compound, symmetry, functional, result
Cr2MnAl, P4mm, DFT-r2SCAN, E_form -0.1 eV atom⁻¹
Li5WO5, C2/m, r²SCAN+U shifted to the HSE06 gap, refractive index extrapolated to infinite wavelength 2.00; high-frequency relative permittivity 4.01; index of refraction at 589 nm 2.10; long-wavelength birefringence 0.132; birefringence (λ = 589 nm) 0.287; direct optical absorption onset E_onset at 1 μm⁻¹ 1.87 eV